Computed values

compound; symmetry; system; method; remark; calculated band gap [eV]
monoclinic Al6As5Se; C2/m; -; HISS; -; 0.00
orthorhombic MgRh2In; Cmcm; -; AM05; -; 0.00
ScPd7Ge2; I4/mmm; (100) surface, 6.0 Å film; hybrid DFT (HSE06); -; 0.00
tetragonal Co2ZrSi2; I4/mmm; -; hybrid DFT (HSE06); -; 0.00
tetragonal AuSnSb2; I-42d; -; PBEsol+D3(BJ); -; 0.00
LaAgOSe; P4/nmm; (101) surface, 11.2 Å film; DFT (r2SCAN); -; 1.52
orthorhombic Sn2ZnO3; Pmn21; -; DD-RSH-CAM; -; 2.27
La3NiSn; P63/mmc; (10-10) surface, 6.4 Å film; DFT (r2SCAN); -; 0.00
triclinic Al2NP; P1; -; DFT (r2SCAN); -; 0.53
CaS2O6; R3; sheet, 1 layer; HSE06+D3; -; 7.50
MgCuP; P63mc; (11-20) surface, 11.8 Å film; SCAN+rVV10; doubtful: the cells may differ in a second way, such as a distortion that only some of them made, so their differences needn't come from the stated change; 0.96
triclinic La8CuSn2; P-1; (0 1 0) surface plane, 6.4 Å film; hybrid DFT (HSE06); -; 0.00